Compound  Symmetry  System  Theory  Result
Rh  Fm-3m  carbon interstitial at an edge dislocation with Burgers vector b = 1/2⟨110⟩, b = 1/2⟨110⟩, ξ ∥ ⟨112⟩, (111) glide plane, defect repeated periodically every 9.3 Å along the line  PBEsol  shortest interatomic distance to C at the core 1.98 Å; Löwdin Q(C), core site -0.60 e; distance of the lowest-energy site from the dislocation core centre 5.0 Å; excess Voronoi volume of its most stable site in the clean dislocation core 5.6 %
Ti  P6_3/mmc  C on an interstitial site at the deformation-type I2 stacking fault on (0001)  r2SCAN  nearest-neighbour distance of C at the lowest-energy site in the fault 2.091 Å; shortest interatomic distance to C at a site far from the fault 2.084 Å; relaxation volume far from the fault 7.0 Å3
Si  Fd-3m  30° Shockley partial dislocation with an C interstitial, Burgers vector 1/6⟨112⟩, line along ⟨110⟩, glide plane (111), core structure: glide set, with its core atoms paired along the line, one defect per 15.4 Å of line  r2SCAN  nearest-neighbour distance of C in the bulk, charge state 0 1.73 Å; Löwdin atomic charge on C in the bulk (q = 0) -1.02 e; bulk defect relaxation volume (q = 0) 7.9 Å3
GaAs  F-43m  substitutional C on the As site at the Ga-core 30° Shockley partial, Burgers vector 1/6⟨112⟩, line along ⟨110⟩, glide plane (111), core structure: glide set, with its core atoms paired along the line, one defect per 16.0 Å of line  r2SCAN  nearest-neighbour distance of C in the bulk, charge state -1 2.04 Å; Löwdin atomic charge on C in the bulk (q = -1) -0.75 e